First-principles data

Cr₂ScLiSi₂ (P4mm, No. 99) | DFT (r2SCAN) | shear elastic modulus: 36 GPa | elastic modulus (E): 94 GPa
CuHg3AlO5 (P-1) | r²SCAN+rVV10 | D_calc: 8.95 g/cm^3 | energy above the convex hull of competing phases: 44 meV per atom | E_coh: 3.62 eV per atom
CuSi2O5 (C2/m) | r²SCAN+U+rVV10 | average volume per atom: 14.4 Å^3/atom
IrPdLa₂O₆ (C2/c, No. 15) | DFT (r2SCAN) | average volume per atom: 13.5 Å^3/atom
Ga₃Ni₆GeAs₂ (Pmn2₁, No. 31), (011) slab, no spin | DFT (r2SCAN) | γ_surf: 1.46 J/m^2
CdNa₄O₃ (Cc, No. 9) | GW (G₀W₀@HSE06) | calculated energy band gap: 3.65 eV
Cu₂MnP₂O₈ (P1, No. 1) | r²SCAN+U | calculated direct gap Eg^dir: 1.41 eV
MnCoAs (P4/nmm) | DFT (r2SCAN) | D_calc: 7.57 g/cm^3 | energy above the convex hull of competing phases: -34 meV per atom | E_coh: 3.94 eV per atom | Fermi-level density of states: 0.47 per eV per atom
GaSiSb (R3̄m, No. 166) | r²SCAN+rVV10 | net magnetic moment μ: 0.00 μB per atom
CuFeO2 (R3c) | r²SCAN+U | shear elastic modulus: 14 GPa | elastic modulus (E): 39 GPa
Mo₃N₄ (P321, No. 150) | DFT (r2SCAN) | average volume per atom: 10.6 Å^3/atom
CrAl₂S₄ (Fd3̄m, No. 227) | DFT (r2SCAN) | ΔHf: -1.08 eV per atom
SnMn₄ (I4/m, No. 87) | DFT (r2SCAN) | ΔHf: -0.05 eV per atom
Co₂MnAs (Cmcm, No. 63) | DFT (r2SCAN) | ΔHf: -0.20 eV per atom
B₃Se (P3̄m1, No. 164) | r²SCAN+rVV10 | calculated energy band gap: 3.11 eV
Mn4Fe5 (P4/nmm) | DFT (r2SCAN) | average volume per atom: 13.0 Å^3/atom
VSc₂CoN₄ (P1̄, No. 2) | DFT (r2SCAN) | max. atomic moment: 1.16 Bohr magnetons | saturation magnetisation μ_0M_s: 0.00 T | E(lowest non-FM order) − E(FM): -41 meV per magnetic atom
Ti6AsSe8 (R-3) | DFT (r2SCAN) | D_calc: 5.03 g/cm^3 | energy above the convex hull of competing phases: 81 meV per atom | E_coh: 4.65 eV per atom | Fermi-level density of states: 0.51 per eV per atom
alpha-quartz SiO₂ | DFT (r2SCAN) | D_calc: 2.63 g/cm^3 | energy above the convex hull of competing phases: -390 meV per atom | E_coh: 6.47 eV per atom; vs experiment: density 2.65 g/cm³ (β-quartz (low-temperature, trigonal), 298 K), cohesive energy 1857 kJ/mol (α-quartz, 298 K, atomisation enthalpy at 25 °C)
HfTbNa₃O₅ (P2/c, No. 13) | DFT (r2SCAN) (remark: 4f levels left out) | calculated energy band gap: 4.69 eV
TiK₃Te₃ (Cmce, No. 64), (100) slab | r²SCAN+rVV10 | γ_surf: 0.20 J/m^2
GaSb₃O₆ (P2₁/m, No. 11) | r²SCAN+rVV10 | net magnetic moment μ: 0.00 μB per atom
Lu₄O₅ (Pbca, No. 61) | DFT (r2SCAN) | calculated direct gap Eg^dir: 1.21 eV
Bi₂Ba₂OSe₄ (P2₁2₁2₁, No. 19) | r²SCAN+rVV10 | ΔHf: -1.53 eV per atom